First-principles data

Calculations on PbTa$_4$O$_{11}$ in R32, No. 155 with DFT (r2SCAN) yield a 2p orbital population per O atom (occupied states) of 4.9 and a band center ε_2p − E$_{VBM}$ of occupied O states of -2.49 eV. Calculations on Hf$_4$ZrRh$_5$ in P4/mmm, No. 123 with DFT (r2SCAN) yield a 5d orbital population per Hf atom (occupied states) of 2.8, a normalized first moment of the occupied Hf 5d projected density of states about E$_F$ of -3.38 eV, a 4d orbital population per Zr atom (occupied states) of 2.9, a normalized first moment of the occupied Zr 4d projected density of states about E$_F$ of -2.44 eV, a 4d orbital population per Rh atom (occupied states) of 8.3 and a normalized first moment of the occupied Rh 4d projected density of states about E$_F$ of -3.38 eV. With r2SCAN+rVV10, we obtain for C$_6$H$_6$CuN$_2$O$_4$ in C2/c, No. 15 a 2p orbital population per N atom (occupied states) of 3.2, a band center ε_2p − E$_{VBM}$ of occupied N states of -5.21 eV, a 1s orbital population per H atom (occupied states) of 0.7 and a band center ε_1s − E$_{VBM}$ of occupied H states of -6.50 eV. With DFT (r2SCAN), we obtain for Ni12Al3Sb in P4/mmm a 5p orbital population per Sb atom (occupied states) of 3.5 and a normalized first moment of the occupied Sb 5p projected density of states about E$_F$ of -5.52 eV. Calculations on W$_5$Ge$_3$ in I4/mcm, No. 140 with DFT (r2SCAN) yield a 5d orbital population per W atom (occupied states) of 5.1, a normalized first moment of the occupied W 5d projected density of states about E$_F$ of -3.43 eV, a 4s orbital population per Ge atom (occupied states) of 1.2, a normalized first moment of the occupied Ge 4s projected density of states about E$_F$ of -10.81 eV, a 4p orbital population per Ge atom (occupied states) of 2.9 and a normalized first moment of the occupied Ge 4p projected density of states about E$_F$ of -5.28 eV. Calculations on C$_{17}$H$_{12}$BrFN$_2$O$_2$ in P$\bar{1}$, No. 2 with r2SCAN+rVV10 yield a 2p orbital population per C atom (occupied states) of 2.7, a band center ε_2p − E$_{VBM}$ of occupied C states of -5.33 eV, a 1s orbital population per H atom (occupied states) of 0.7, a band center ε_1s − E$_{VBM}$ of occupied H states of -6.23 eV, a 2p orbital population per O atom (occupied states) of 4.6 and a band center ε_2p − E$_{VBM}$ of occupied O states of -4.00 eV. With r2SCAN+rVV10, we obtain for Sr$_5$Bi$_2$OS in P4/mmm, No. 123 a 6s orbital population per Bi atom (occupied states) of 1.8, a band center ε_6s − E$_{VBM}$ of occupied Bi states of -9.88 eV, a 6p orbital population per Bi atom (occupied states) of 5.0, a band center ε_6p − E$_{VBM}$ of occupied Bi states of -1.31 eV, a 2p orbital population per O atom (occupied states) of 5.4 and a band center ε_2p − E$_{VBM}$ of occupied O states of -3.29 eV. With DFT (r2SCAN), we obtain for LiYbAlF$_6$ in P$\bar{3}$1c, No. 163 a 5d orbital population per Yb atom (occupied states) of 0.6, a band center ε_5d − E$_{VBM}$ of occupied Yb states of -9.81 eV, a 4f orbital population per Yb atom (occupied states) of 14, a band center ε_4f − E$_{VBM}$ of occupied Yb states of -0.04 eV, a 3p orbital population per Al atom (occupied states) of 0.5 and a band center ε_3p − E$_{VBM}$ of occupied Al states of -10.77 eV. With DFT (r2SCAN), we obtain for Ba4Sr4Mg in I4/m a 5p orbital population per Ba atom (occupied states) of 6.0 and a normalized first moment of the occupied Ba 5p projected density of states about E$_F$ of -14.65 eV. Calculations on Lu$_5$Tl$_3$ in P6$_3$/mcm, No. 193 with DFT (r2SCAN) yield a 5d orbital population per Lu atom (occupied states) of 1.9, a normalized first moment of the occupied Lu 5d projected density of states about E$_F$ of -1.67 eV, a 4f orbital population per Lu atom (occupied states) of 14, a normalized first moment of the occupied Lu 4f projected density of states about E$_F$ of -5.22 eV, a 6s orbital population per Tl atom (occupied states) of 1.2 and a normalized first moment of the occupied Tl 6s projected density of states about E$_F$ of -6.94 eV. Calculations on Sr$_3$La(CN$_2$)$_2$F$_5$ in Cm, No. 8 with DFT (r2SCAN) yield a 5d orbital population per La atom (occupied states) of 1.1, a band center ε_5d − E$_{VBM}$ of occupied La states of -4.25 eV, a 4f orbital population per La atom (occupied states) of 0.2, a band center ε_4f − E$_{VBM}$ of occupied La states of -3.20 eV, a 2p orbital population per C atom (occupied states) of 1.9 and a band center ε_2p − E$_{VBM}$ of occupied C states of -4.31 eV. Calculations on Y3MnInS7 in P63 with DFT (r2SCAN) yield a 4d orbital population per Y atom (occupied states) of 1.7, a 3d orbital population per Mn atom (occupied states) of 5.3, a band center ε_3d − E$_{VBM}$ of occupied Mn states of -2.67 eV, a 5s orbital population per In atom (occupied states) of 0.9, a band center ε_5s − E$_{VBM}$ of occupied In states of -6.89 eV and a 5p orbital population per In atom (occupied states) of 1.6. Calculations on CrAlGe in Fdd2, No. 43 with DFT (r2SCAN) yield a 4p orbital population per Ge atom (occupied states) of 2.9 and a normalized first moment of the occupied Ge 4p projected density of states about E$_F$ of -4.08 eV. Calculations on Sr$_2$PdO$_4$ in Pbam, No. 55 with DFT (r2SCAN) yield a 4d orbital population per Pd atom (occupied states) of 7.9, a band center ε_4d − E$_{VBM}$ of occupied Pd states of -3.58 eV, a 2p orbital population per O atom (occupied states) of 5.1 and a band center ε_2p − E$_{VBM}$ of occupied O states of -2.32 eV. With DFT (r2SCAN), we obtain for VCo$_6$Ga$_5$ in Cmmm, No. 65 a 4p orbital population per Ga atom (occupied states) of 2.5 and a normalized first moment of the occupied Ga 4p projected density of states about E$_F$ of -4.60 eV. With r2SCAN+U, we obtain for BaMnSnF$_6$ in P3, No. 143 a 5p orbital population per Sn atom (occupied states) of 0.8, a band center ε_5p − E$_{VBM}$ of occupied Sn states of -3.85 eV, a 2p orbital population per F atom (occupied states) of 5.7 and a band center ε_2p − E$_{VBM}$ of occupied F states of -3.79 eV.